Simulation summary

a-Ga-Zn-O (cation ratio Ga:Zn = 1:5), Zn atom (bonded to 4 O; 3.86 Å from the defect) at an O vacancy holding one H (charge +1; as H on metal; the missing O was bonded to 4 Zn; nearest metals Zn at 1.6 Å, Zn at 2.0 Å, Zn at 2.1 Å, Zn at 2.9 Å and Zn at 3.5 Å) by LAK on r²SCAN geometries (remark: such values missed their lab check; a learned potential made the glass) → electric quadrupole interaction constant C_Q(⁶⁷Zn) 20.5 MHz
a-In-Zn-O (cation ratio In:Zn = 1:2), Zn atom (bonded to 5 O; 3.60 Å from the defect) at interstitial H (charge -1; as a hydroxyl; nearest metals Zn at 2.4 Å, Zn at 2.5 Å, In at 2.9 Å, Zn at 3.0 Å and In at 3.1 Å) by LAK on r²SCAN geometries (remark: such values missed their lab check; a learned potential made the glass; it may ionize in a larger cell; metals trap two of the electrons, and in HSE06 such forms are almost never as stable as charge +1; includes a lasting rearrangement of the glass) → electric quadrupole interaction constant C_Q(⁶⁷Zn) -14.7 MHz